Simulation summary

r²SCAN predicts that Nb4InAlC2 (P-6m2, #187) has a Vzz(In) of -20.2 ×10²¹ V/m², an asymmetry parameter η of the In EFG tensor of 0.00, an absolute value of the nuclear quadrupole coupling constant of indium of 376 MHz, a maximum indium nuclear quadrupole resonance (NQR) frequency of 62.7 MHz, a Vzz(Al) of -4.23 ×10²¹ V/m² and an asymmetry parameter η of the Al EFG tensor of 0.00.

r2SCAN+rVV10 gives RbLaTiSe4 (P2_1/m, #11) a Vzz(Rb) of 1.70 ×10²¹ V/m², an asymmetry parameter η of the Rb EFG tensor of 0.51, an absolute value of the nuclear quadrupole coupling constant of rubidium of 5.50 MHz, a maximum rubidium nuclear quadrupole resonance (NQR) frequency of 2.87 MHz, a Vzz(La) of 9.01 ×10²¹ V/m² and an asymmetry parameter η of the La EFG tensor of 0.57.

r²SCAN gives Sc5Rh2Ga5 (Immm, #71) a Vzz(Rh) of -6.41 ×10²¹ V/m² and an asymmetry parameter η of the Rh EFG tensor of 0.22.

r²SCAN gives EuYbPd2Pb4 (Amm2) a Vzz(Eu) of -6.18 ×10²¹ V/m², an asymmetry parameter η of the Eu EFG tensor of 0.49, an absolute value of the nuclear quadrupole coupling constant of europium of 135 MHz and a maximum europium nuclear quadrupole resonance (NQR) frequency of 38.8 MHz.

r²SCAN predicts that SrCu2TiS4 (I222, #23) has a Vzz(S) of 3.67 ×10²¹ V/m², an asymmetry parameter η of the S EFG tensor of 0.18, an absolute value of the nuclear quadrupole coupling constant of sulfur of 6.16 MHz and a maximum sulfur nuclear quadrupole resonance (NQR) frequency of 3.10 MHz.

r²SCAN predicts that Nb12MoSn3 (Pmmm, #47) has a Vzz(Mo) of -2.57 ×10²¹ V/m², an asymmetry parameter η of the Mo EFG tensor of 0.26, an absolute value of the nuclear quadrupole coupling constant of molybdenum of 1.37 MHz and a maximum molybdenum nuclear quadrupole resonance (NQR) frequency of 0.404 MHz.

r²SCAN gives Pt4CuSn (C2/m, #12) a Vzz(Cu) of 2.26 ×10²¹ V/m², an asymmetry parameter η of the Cu EFG tensor of 0.38, an absolute value of the nuclear quadrupole coupling constant of copper of 12.0 MHz, a maximum copper nuclear quadrupole resonance (NQR) frequency of 6.15 MHz, a Vzz(Sn) of -5.64 ×10²¹ V/m² and an asymmetry parameter η of the Sn EFG tensor of 0.59.

r²SCAN predicts that Hf3NiSi3 (C2/m, #12) has a Vzz(Ni) of 2.33 ×10²¹ V/m², an asymmetry parameter η of the Ni EFG tensor of 0.44, an absolute value of the nuclear quadrupole coupling constant of nickel of 9.12 MHz and a maximum nickel nuclear quadrupole resonance (NQR) frequency of 4.70 MHz.